Computed values

ZnCdGe₂P₃As (space group P1) | MACE-MPA-0 (machine-learned potential) | G_VRH: 26.34 GPa | E_Hill: 69.97 GPa | isotropic Poisson ratio (VRH): 0.328 | polycrystalline longitudinal sound velocity: 4.777 km/s | transverse elastic wave velocity in the polycrystal: 2.415 km/s | Debye temperature from elastic wave velocities: 285.3 K
In₂Cu₂BiSb (space group P4̄m2), 4 GPa | MS-B86bl (remark: doubtful: the k-mesh, or the interpolation on it, may be too coarse) | mean density of states in a window of roughly ±0.2 eV centred on EF: 0.481 states/eV per atom
C₆H₈In₂O₄ (space group P1̄) | r2SCAN+D3(BJ) | B0: 25 GPa
EuRu4Sb12 (space group Im-3) | r2SCAN+rVV10 | calculated energy band gap: 0.00 eV; vs lab value: band gap = 0 eV (filled skutterudite, a metal, no gap)
Cu₂HgSnSSe₃ (space group Amm2) | PET-OMat-S (machine-learned potential) | transverse elastic wave velocity in the polycrystal: 1.680 km/s | Debye temperature from elastic wave velocities: 193.0 K
Sc₄GeTe₃ (space group Pm3̄m), under biaxial strain of +2% in the (001) plane | MS-B86bl | atomic volume: 25.3 Å^3/atom
ZrSnSSe₃, 2D sheet | LDA | enthalpy of formation: -0.85 eV atom⁻¹
CaGeSeO₆ (space group P312) | r2SCAN | G_VRH: 69.00 GPa | E_Hill: 175.8 GPa | elastic tensor component C11: 307.2 GPa | elastic tensor component C12: 123.5 GPa | elastic tensor component C13: 59.73 GPa
Ca₃SeTe₂ (space group P3̄m1) | M06-SX | calculated energy band gap: 2.52 eV
OsF₂I₂ (space group Cmmm) | HSE06 | calculated energy band gap: 1.82 eV
Ag₂PdO₂ (space group Immm), under biaxial strain of -2% in the (010) plane | r2SCAN | calculated energy band gap: 0.27 eV
In₃PAsSb (space group Pm), -3.6% axial strain in the [100] direction | B1WC (remark: doubtful) | calculated minimum direct energy gap: 0.329 eV | median optical transition energy E_med: 3.913 eV